crystal	case	functional	remark	areal density of contacts between nitrogen in the film and molybdenum in the electrode [per nm²]	closest N(film)···Mo(electrode) contact [Å]	mean contact distance d(N_film–Mo_electrode) [Å]	areal density of contacts between aluminum in the film and molybdenum in the electrode [per nm²]	closest Al(film)···Mo(electrode) contact [Å]	mean contact distance d(Al_film–Mo_electrode) [Å]
w-Al0.75Y0.25N(0001) capacitor (Mo(110) electrodes, shorted, V = 0)	8 cation planes thick, ordered alloy with zigzag chains of the rarer cation, bcc Mo strained to fit the film, single domain, at the interface that the polarization points toward	r2SCAN+rVV10	not checked against measurements; the electrode is strained by up to 5.1%; an interface reacted; the film reconstructed here	5.4	2.11	2.17	17.4	2.70	2.90